| formula | space group | theory | formation energy per atom [eV/atom] |
|---|---|---|---|
| Ti3TaNb2Ge4 | Amm2 | r²SCAN | -0.6 |